{"compound": "orthorhombic Sr2Si", "space_group": "Pnma", "method": "HSE", "net moment [μB per atom]": 0.0}
{"compound": "cubic Au1 Pt7", "space_group": "Fm-3m", "method": "r²SCAN", "net moment [μB per atom]": 0.0}